DFT results

Calculations on K2CdSiTe4 [I-42m] (+2% biaxial strain in the (110) plane) with HSE06 yield a calculated band-gap energy of 1.93 eV.

With PBEsol, we obtain for Cr3TiC2N2 [C2/m] (using the HfCr3C2N2 cell parameters) a N(E) within ~0.2 eV of E_F of 0.485 states/eV per atom.

Calculations on Pt2Nb3Ti3 [Pmm2] with PBEsol yield a mean atomic volume of 16.2 Å3/atom.

Calculations on ordered PtTeSe1.5S2.5 [P1] with HSE06 yield a calculated E_g (direct) of 0.868 eV.

With PET-MAD-S 1.6 (machine-learned potential), we obtain for Al3IrTa2 [P63/mmc] (under 16 GPa pressure) a mean atomic volume of 14.1 Å3/atom.

Calculations on Sr3Ge2O7 [I4/mmm] with vdW-DF2 (remark: doubtful: it includes the strain energy of another functional's geometry) yield an E_f of -2.50 eV atom⁻¹.

With EAM (force field), we obtain for CoPdNi3 [Imm2] a lowest optical phonon frequency at Γ (imaginary shown as negative) of 93.89 cm^-1.

With r2SCAN, we obtain for TaPbO3 [Pm-3m] a calculated band-gap energy of 0.00 eV.

With EAM (force field), we obtain for AuCu3 [Pmm2] a polycrystalline shear modulus in the Voigt-Reuss-Hill approximation of 24.65 GPa, an E_Hill of 69.21 GPa, a Poisson's ratio ν_H in the Hill approximation of 0.404, a longitudinal sound speed in the polycrystalline material of 3.558 km s⁻¹, an aggregate shear-wave velocity V_S of 1.428 km s⁻¹ and a θ_D from elastic constants of 203.2 K. In the lab, AuCu3 (Pm-3m) shows a Debye temperature of 285 K (calorimetric, low-temperature limit). In the lab, AuCu3 (fcc, Fm-3m) shows a Young's modulus of 114.74 GPa (polycrystal).

With EAM (force field), we obtain for Pt6Pd [C2/m] a lowest optical phonon frequency at Γ (imaginary shown as negative) of 64.95 cm^-1.

With r2SCAN, we obtain for LaFe2Ga [P63/mmc] (on the lattice of LaFe2Si) a K_0 of 99 GPa.

With PBEsol, we obtain for MgGeIn2Ga2O8 [Cm] an E_f of -1.76 eV atom⁻¹.

Calculations on Zr2N2Te [Immm] (+1% (001) biaxial strain) with HSE06 yield a lattice parameter along the a axis of 3.768 Å, a lattice constant b of 4.140 Å, a unit-cell edge length c of 12.62 Å, a crystallographic density D_x of 5.705 g/cm³, a nearest-neighbor distance averaged over all atoms of 2.324 Å and a shortest Te–X distance (X in the first shell) of 2.991 Å.

Calculations on ordered AlP0.625As0.375 [Pm] with SOGGA11 (remark: doubtful) yield a m_e* of 0.28 m0.

Calculations on In5AlP5Sb [Pmm2] (+1% uniaxial strain along [100]) with HSE06 yield a calculated E_g (direct) of 0.924 eV.

Calculations on Ni5PtFe4 [C2/m] with PBEsol yield a magnetic moment per atom of 1.42 μB per atom.

With HSE06+D3(BJ), we obtain for C6H14N2Te10 [P-1] (-2.4% axial strain along [100] at fixed cross-section) a calculated E_g (direct) of 1.517 eV.

With r2SCAN, we obtain for Ba3NbFe2S9 [P-3m1] (at 2 GPa) a lattice parameter along the a axis of 6.720 Å, a unit-cell edge length c of 8.289 Å, a crystallographic density D_x of 4.636 g/cm³, a nearest-neighbor distance averaged over all atoms of 2.570 Å, a shortest Fe–X distance (X in the first shell) of 2.329 Å and a largest Fe–ligand distance in the first coordination shell of 2.401 Å.

Calculations on CuK5P2 [R-3m] with r2SCAN yield a mean atomic volume of 28.9 Å3/atom.

Calculations on BaHgZn2 [R3m] (on the lattice of BaMgZn2) with vdW-DF-cx yield a N(E) within ~0.2 eV of E_F of 0.663 states/eV per atom and an average Fermi velocity of 4.866 10⁵ m/s.

Calculations on AuPd4Ba2P3 [P-4m2] with AM05 yield a calculated band-gap energy of 0.00 eV.

Calculations on Pt4Zr3P4 [I-42m] with LDA yield a calculated band-gap energy of 0.50 eV.

Calculations on triiron aluminide [I4/mmm] (-2% (001) biaxial strain) with OFR2 yield a N(E) within ~0.2 eV of E_F of 0.776 states/eV per atom, a near-E_F spin polarization of -57.47 % and a maximum spin magnetic moment on a single atom of 2.334 Bohr magnetons. In experiments on unstrained Fe3Al (Fm-3m), the ordered moment is 2.2 μB (for Fe, Fe_I site with eight Fe neighbours, ordered compound).

With MEAM (force field), we obtain for Co4Cr [I4/m] a mean atomic volume of 11.1 Å3/atom.